[r2SCAN+rVV10 with HSE06 band edges] orthorhombic Pd7Se4 (010) deposited on cubic TiPtGe (110) (remark: this method failed a lab check: a barrier's change between two metals on one substrate): n-SBH = 1.02 eV, p-SBH = 0.485 eV